First-principles data

| Compound | Case | Method | Remark | Result |
|---|---|---|---|---|
| the transition state of the gas-phase reaction Ru(C2H5)Cp(CO)2 + Si(OH)(OSiH3)3 → Ru(C2H5)(OH)(CO)2 + Si(OSiH3)3(cyclo[CHCHCHCHCH]) | singlet path, step 1 of 2; second reactant: a molecular model of a lone silanol; surface modeled: silica | ωB97X-D3(BJ) | another of the model's groups binds in the highest saddle, which may lie too low | Ru-C distance (bond that the reaction breaks) 2.37 Å; Ru-C Mayer bond order (bond that the reaction breaks) 0.96; Si-O distance (bond that the reaction breaks) 1.70 Å; Si-O Mayer bond order (bond that the reaction breaks) 0.96; Ru-O distance (bond that the reaction forms) 2.14 Å; Ru-O Mayer bond order (bond that the reaction forms) 0.20 |
| the reactant complex of the gas-phase ligand exchange Ru(MeCp)2 + AlCl3 → Ru(MeCp)Cl + Al(MeCp)Cl2 | singlet | ωB97X-D3(BJ) | - | Ru-C distance (bond that the reaction breaks) 2.14 Å; Ru-C Mayer bond order (bond that the reaction breaks) 2.24; Al-Cl distance (bond that the reaction breaks) 2.10 Å; Al-Cl Mayer bond order (bond that the reaction breaks) 1.16; Ru-Cl distance (bond that the reaction forms) 5.03 Å; Ru-Cl Mayer bond order (bond that the reaction forms) 0.00 |
| gas-phase ligand exchange Ru(C2H5)Cp(CO)2 + SiH2I2 → RuCpI(CO)2 + SiH2ICH2CH3 | - | ωB97X-D3(BJ) | - | Ru-C distance (reacting bond in the first reactant) 2.13 Å; Ru-C Mayer bond order (reacting bond in the first reactant) 0.91; Hirshfeld charge on the Ru in the first reactant 0.33 e; Si-I distance (reacting bond in the second reactant) 2.41 Å; Si-I Mayer bond order (reacting bond in the second reactant) 1.18; Hirshfeld charge on the Si in the second reactant 0.24 e |
| reactant complex of the gas-phase reaction Ru(C2H5)Cp(CO)2 + Si(OH)3(Si(OH)3) → Ru(Si(OH)3)(C2H5)(CO)2 + Si(OH)3(cyclo[CHCHCHCHCH]) | singlet; second reactant: a molecular model of an oxygen vacancy, which is an Si-Si bond; surface modeled: silica | ωB97X-D3(BJ) | - | Ru-C distance (bond that the reaction breaks) 2.24 Å; Ru-C Mayer bond order (bond that the reaction breaks) 1.91; Si-Si distance (bond that the reaction breaks) 2.32 Å; Si-Si Mayer bond order (bond that the reaction breaks) 0.88; Ru-Si distance (bond that the reaction forms) 4.55 Å; Ru-Si Mayer bond order (bond that the reaction forms) 0.00 |
| vapour-phase ligand metathesis Ru(CH2CHCH2)2(1,5-C8H12) + Al(CH3)3 → Ru(CH2CHCH2)(CH3)(1,5-C8H12) + Al(CH2CHCH2)(CH3)2 | cod: 1,5-cyclooctadiene | ωB97X-D3(BJ) | - | Ru-C distance (reacting bond in the first reactant) 2.17 Å; Ru-C Mayer bond order (reacting bond in the first reactant) 1.85; Hirshfeld charge on the Ru in the first reactant 0.40 e; Al-C distance (reacting bond in the second reactant) 1.96 Å; Al-C Mayer bond order (reacting bond in the second reactant) 1.05; Hirshfeld charge on the Al in the second reactant 0.59 e |